Calculated properties

| Formula | Symmetry | Case | Theory | Energy difference E − E_NM per 3-atom cell [eV] |
|---|---|---|---|---|
| silver (Ag) | Fm-3m | free-standing wire, 0.48 nm across and running along [110],, 3 atoms per repeat, in a competing spin state with moments of up to 0.03 μB that sum to 0.09 μB | r2SCAN | -0.003 |